Calculated properties

bare m-ZrO2(001) + 11.2 HCl(ads)/nm² in a rearranged geometry (1.07 nm² cell) was studied in rev-vdW-DF2//r²SCAN+rVV10 (remark: a rebuilt layer, which a real surface needn't reach), where its change in vacuum level on surface modification, aligned to the potential in the slab interior equals 1.06 eV.
Within rev-vdW-DF2, Al(CH3CH(CH2)CH3)3 adsorbed on Al/Ni-terminated NiAl(110) precovered with 2.4 Me-amd per nm² (1.64 nm² cell, Me-amd: N,N'-dimethylacetamidinate) (remark: it may split as it lands) is found to have a q_ads (Bader) of -0.05 e, a change in work function due to adsorption of 0.26 eV and a highest unscaled harmonic adsorbate frequency ω_max of 3005 cm^-1.
Within DFT-r2SCAN, V_O near the orthorhombic HfO2(100)/amorphous SiO2 interface (3.0 Å into the orthorhombic HfO2 from interface 1, at a site bonded to 4 Hf) (remark: one site in one model; the same calculation in HSE06 missed its lab check) is found to have a (+2/+1) charge transition level above the VBM of orthorhombic HfO2 of 3.27 eV, a (+1/0) charge transition level above the VBM of orthorhombic HfO2 of 3.41 eV and a (0/-2) charge transition level above the VBM of orthorhombic HfO2 of 4.52 eV.
The lithium interstitial (Li_i) in cubic perovskite SrTiO3 was studied in r²SCAN with HSE06 band edges + a hydrogenic model with r²SCAN's band mass (remark: a lower state may be missing; the host's gap is unsure), where its ε(+1/0) − E_v equals 3.33 eV and its donor ionization energy (+1/0) equals 0.00 eV.
Within ωB97M-V//r²SCAN+rVV10, the ligand transfer F* + NbCl5 → Cl* + NbFCl4, which hands Cl to a top Al atom (originally bonded to 6 F) on α-AlF3(01-12), six-coordinated site (1.92 nm² cell) (remark: r2SCAN+rVV10 missed its lab check on barriers; a higher saddle may lie on the way; a lower path may exist; a more strongly bound state lies off this path) is found to have an overall activation barrier including product desorption (maximum energy increase from any state to a subsequent one) of 1.85 eV.
Within DFT-HSE06, the tantalum-yttrium pair (Ta_Hf–Y_Hf) in monoclinic HfO2 [P2_1/c] (charge -1, spin 1/2, about C1 symmetry) is found to have a total spin population on the Hf atoms of 0.07 electrons, a total spin population on the O atoms of 0.25 electrons, a total spin population on the Ta atoms of 0.68 electrons and a total spin population on the Y atoms of 0.00 electrons.
the reaction Sc(acac)3(g) + SiHCl3(g) → ScSi(s) + 9/2 C2H2(g) + 6 CO(g) + 5 H2(g) + 3 HCl(g) (acac: acetylacetonate) was studied in ωB97M-V with measured sublimation enthalpies and rev-vdW-DF2's formation energy of the solid (remark: this method missed its lab check), where its heat of reaction at 298 K (ΔH) equals 23.41 eV.
SiHCl3* → SiHCl2* + Cl*, Ni/Si-terminated NiSi(111), 1.9 acac nm⁻² precoverage (1.54 nm² cell, acac: acetylacetonate) was studied in harmonic transition-state theory on r²SCAN+rVV10//rev-vdW-DF2 (remark: the same calculation in rev-vdW-DF2 missed its lab check on clean surfaces' barriers; the path may rise further; only an estimate, as no saddle converged), where its log10 k_fwd (s⁻¹) at 200 °C equals 8.2, its log10 k_fwd (s⁻¹) at 300 °C equals 8.8, its log10 k_fwd (s⁻¹) at 400 °C equals 9.2, its log10 of the site-normalized backward rate constant in s⁻¹ at unit coverages, 300 °C equals -2.5 and its log10 of the reactive uptake coefficient at 300 °C, excluding site blocking by the layer equals -3.1.